Computed values

| Crystal | Symmetry | System | Theory | Remark | Calculated lowest direct band-gap energy E$_{dir}$ [eV] | experiment |
|---|---|---|---|---|---|---|
| Fr$_2$RbLuF$_6$ | No. 225 | (110) surface, d$_{slab}$ = 6.8 Å | HISS | - | 7.606 | - |
| Y$_2$LuScO$_6$ | No. 14 | - | HISS | - | 6.995 | - |
| Rb$_2$Ni$_3$S$_4$ | No. 69 | - | HISS | - | 3.177 | - |
| Pb3S2Se | P21/m | (010) surface, 8.4 Å film | DFT-LDA | - | 1.330 | - |
| HgZn$_2$Se$_2$Te | No. 156 | (11$\bar{2}$0) surface, d$_{slab}$ = 6.3 Å | HSE06 hybrid DFT | - | 2.128 | - |
| ThNAt | P4/nmm | sheet, 2 layers | MS0 | - | 2.872 | - |
| Ga$_2$BN$_3$ | No. 44 | - | vdW-DF2 | - | 3.013 | - |
| Ag$_2$CdGeS$_4$ | No. 121 | (100) surface, d$_{slab}$ = 5.6 Å | HSE12 | - | 2.603 | bulk Ag2CdGeS4 (orthorhombic, Pna2_1, Pna21): band gap = 2.32 eV |
| Mg2AgGaSe4 | I-42m | (100) surface, 8.9 Å film | HSE06 hybrid DFT | - | 2.092 | - |
| 4H-silicon carbide | - | (10$\bar{1}$0) surface, film thickness: 5.3 Å, termination: H | HSE06 hybrid DFT | - | 4.263 | bulk SiC (3C, F-43m): smallest direct gap = 6.0 eV (298 K) |
| Bi$_2$Sb$_4$STe$_8$ | No. 8 | two-dimensional (2D) nanosheet, 2L | HSEsol+SOC | - | 0.238 | - |
| calcium chloride (CaCl$_2$) | No. 136 | (101) surface, d$_{slab}$ = 6.9 Å | HSE06 hybrid DFT | - | 6.291 | bulk CaCl2 (Pnnm): band gap = 10.5 eV (single crystal, XPS and quantum yield) |
| YAlN2 | Pna21 | (010) surface, 10.5 Å film | optB88-vdW | - | 2.033 | - |
| TiGa$_2$F$_8$ | No. 12 | (010) surface, d$_{slab}$ = 6.9 Å | HISS+SOC | - | 5.203 | - |
| Nb$_2$Sn$_3$S$_{10}$ | No. 12 | - | HISS | - | 0.669 | - |
| CsC$_2$N$_5$ | No. 15 | - | HSE06 hybrid DFT | doubtful: it relaxed to a cell whose proportions differ from the given one's by over 8% | 5.915 | - |